Calculated properties

| formula | symmetry | case | functional | result |
|---|---|---|---|---|
| NiAu2In | P4/mmm | on the lattice of PdAu2In | r2SCAN meta-GGA | mean NN distance 2.885 angstrom; mean distance d_avg of the 12 nearest atoms from the Ni site 2.912 angstrom |
| B19 TiPd | - | strained +2.25% in shear between [001] and [100] | r2SCAN meta-GGA | mean NN distance 2.710 angstrom; smallest first-neighbour distance of titanium 2.710 angstrom; largest Ti–ligand distance in the first coordination shell 3.080 angstrom |
| GaGeP | P3m1, #156 | strained +4.5% in shear between [0001] and [11-20] | HSE06 hybrid DFT | mean NN distance 2.367 angstrom; smallest first-neighbour distance of germanium 2.352 angstrom; largest Ge–ligand distance in the first coordination shell 2.474 angstrom |
| Ru2RhCo | P2/m | on the lattice of Ru2RhPt | r2SCAN meta-GGA | mean NN distance 2.699 angstrom; mean distance d_avg of the 12 nearest atoms from the Co site 2.704 angstrom |
| Pb4S3Se | Pmmn, #59 | lattice fixed to that of Hg4S3Se | DFT (PBEsol) | mean NN distance 2.888 angstrom; mean distance d_avg of the 4 nearest atoms from the Pb site 2.925 angstrom |
| Hf2Pd3Ag | P4mm | +1% uniaxial strain along [001], other dimensions held | r2SCAN meta-GGA | mean NN distance 2.797 angstrom; smallest first-neighbour distance of hafnium 2.746 angstrom; largest Hf–ligand distance in the first coordination shell 3.092 angstrom |
| BaSnWO6 | P312 | on the lattice of SrSnWO6 | r2SCAN meta-GGA | mean NN distance 2.008 angstrom; mean distance d_avg of the 6 nearest atoms from the Ba site 2.622 angstrom |
| ScInN2 | P3m1, #156 | -4.5% uniaxial deformation along [1-100], cell otherwise fixed | r2SCAN meta-GGA | mean NN distance 2.088 angstrom; smallest first-neighbour distance of indium 2.123 angstrom; largest In–ligand distance in the first coordination shell 2.155 angstrom |
| CdAg2TiS4 | I-4, #82 | lattice fixed to that of MgAg2TiS4 | r2SCAN meta-GGA | mean NN distance 2.363 angstrom; mean distance d_avg of the 4 nearest atoms from the Cd site 2.514 angstrom |
| HfAl2Mn3 | P4/mmm, #123 | strained +1.8% in shear between [100] and [001] | r2SCAN meta-GGA | mean NN distance 2.660 angstrom; smallest first-neighbour distance of hafnium 2.845 angstrom; largest Hf–ligand distance in the first coordination shell 3.288 angstrom |
| VMoS4 | Pm, #6 | lattice fixed to that of ZrMoS4 | r2SCAN+D3(BJ) | mean NN distance 2.414 angstrom; mean distance d_avg of the 6 nearest atoms from the V site 2.407 angstrom |
| YScCuAg | P4mm, #99 | lattice fixed to that of YScAuAg | r2SCAN meta-GGA | mean NN distance 2.947 angstrom; mean distance d_avg of the 13 nearest atoms from the Cu site 3.146 angstrom |
| Y2IrCuC | P4/mmm | on the lattice of Y2IrAuC | r2SCAN meta-GGA | mean NN distance 2.399 angstrom; mean distance d_avg of the 22 nearest atoms from the Cu site 3.604 angstrom |
| ZrIr2As2 | I4/mmm, #139 | lattice fixed to that of ZrCo2As2 | r2SCAN meta-GGA | mean NN distance 2.405 angstrom; mean distance d_avg of the 4 nearest atoms from the Ir site 2.358 angstrom |
| Na2LiRhCl6 | R3 | +1.6% uniaxial strain along [0001], other dimensions held | r2SCAN meta-GGA | mean NN distance 2.463 angstrom; smallest first-neighbour distance of chlorine 2.367 angstrom; largest Cl–ligand distance in the first coordination shell 2.859 angstrom |
| CuAg2Al | I4/mmm | on the lattice of CuAg2In | r2SCAN meta-GGA | mean NN distance 2.852 angstrom; mean distance d_avg of the 12 nearest atoms from the Al site 2.880 angstrom |
| NaAgPtBr6 | P312, #149 | - | HSE06 hybrid DFT | mean NN distance 2.590 angstrom; a-axis lattice constant 7.017 angstrom; c lattice constant 6.475 angstrom; average first-shell bond length around the Br site 2.475 angstrom |
| CaTeO4 | P2/c, #13 | lattice fixed to that of CaWO4 | r2SCAN meta-GGA | mean NN distance 1.953 angstrom; mean distance d_avg of the 6 nearest atoms from the Te site 1.946 angstrom |
| Mg3Ca | I4/mmm, #139 | lattice fixed to that of Mg3Y | r2SCAN meta-GGA | mean NN distance 3.166 angstrom; mean distance d_avg of the 14 nearest atoms from the Ca site 3.405 angstrom |
| In4AlPAs4 | R3m, #160 | -3% uniaxial deformation along [11-20], cell otherwise fixed | HSE06 hybrid DFT | mean NN distance 2.534 angstrom; smallest first-neighbour distance of aluminum 2.440 angstrom; largest Al–ligand distance in the first coordination shell 2.532 angstrom |
| BaMgIn3 | I-4m2, #119 | +1% equibiaxial strain in (001), other strain components zero | r2SCAN meta-GGA | mean NN distance 3.094 angstrom; smallest first-neighbour distance of barium 3.744 angstrom; largest Ba–ligand distance in the first coordination shell 3.987 angstrom |
| TiSiO4 | Cmmm, #65 | strained +3% in shear between [010] and [001] | r2SCAN meta-GGA | mean NN distance 1.814 angstrom; smallest first-neighbour distance of oxygen 1.789 angstrom; largest O–ligand distance in the first coordination shell 1.997 angstrom |
| Hf2TiC3 | I4/mmm, #139 | lattice fixed to that of Ta2TiC3 | r2SCAN meta-GGA | mean NN distance 2.172 angstrom; mean distance d_avg of the 6 nearest atoms from the Hf site 2.223 angstrom |
| alpha-Ge3N4 | - | +3.6% equibiaxial strain in (11-20), other strain components zero | r2SCAN meta-GGA | mean NN distance 1.868 angstrom; smallest first-neighbour distance of nitrogen 1.859 angstrom; largest N–ligand distance in the first coordination shell 1.897 angstrom |